Calculated properties

Task: estimate the rev-vdW-DF2 result for a neutral tungsten antisite on the niobium site (W_Nb) in ZrNbW2N4 (P-6m2) (periodic cell with 32 atoms).
Answer: density of states N(E) averaged over approximately EF ± 0.4 eV 0.325 states/eV per atom

Q: What does DFT (PBEsol) give for the neutral oxygen interstitial (O_i) in SrInBi2 (P4/mmm) (periodic cell with 32 atoms)?
A: The density of states N(E) averaged over approximately EF ± 0.4 eV is 0.460 states/eV per atom.

Task: estimate the DFT (PBEsol) result for an iron substitutional on molybdenum (Fe_Mo) (next to 2 S and 4 Se) in a sheet of NbMo3S4Se4 (11.1% Fe substitution).
Answer: density of states N(E) averaged over approximately EF ± 0.4 eV 0.231 states/eV per atom

Q: What does GFN1-xTB (tight binding) give for a neutral sulfur-site vacancy (V_S) (site 5 of 5) in ordered NbWS2.5Se1.5 (Cm) (periodic cell with 24 atoms) (remark: doubtful: it relaxed to a cell whose proportions differ from the given one's by over 8%)?
A: The density of states N(E) averaged over approximately EF ± 0.4 eV is 0.529 states/eV per atom.

Q: What does BEEF-vdW give for Y6SiTe3Se2 (C2/m)?
A: The density of states N(E) averaged over approximately EF ± 0.4 eV is 0.421 states/eV per atom.

Q: What does HISS+SOC give for Zr4NiCu (P4/mcc)?
A: The density of states N(E) averaged over approximately EF ± 0.4 eV is 0.822 states/eV per atom.

Q: What does HSE06 hybrid DFT give for Mg2ScCu (C2/m)?
A: The density of states N(E) averaged over approximately EF ± 0.4 eV is 0.552 states/eV per atom.

Q: What does BLYP give for La3YBi4 (Cmmm)?
A: The density of states N(E) averaged over approximately EF ± 0.4 eV is 0.173 states/eV per atom.